DFT results

According to PET-MAD-S 1.6 (machine-learned potential), monoclinic Pb$_4$Se$_3$Te (space group No. 12) has a frequency of the highest optical mode at Γ in the computed cell of 129.6 cm^-1.
According to PET-OMat-S (machine-learned potential), tetragonal iron orthotantalate (space group No. 119) (-3.6% biaxial strain parallel to (001), zero out-of-plane strain) has a frequency of the highest optical mode at Γ in the computed cell of 1012 cm^-1, an E(ε) − E(0) of 53.12 meV per atom and a ⟨σ$_∥$⟩ (tension positive) of -20.14 GPa.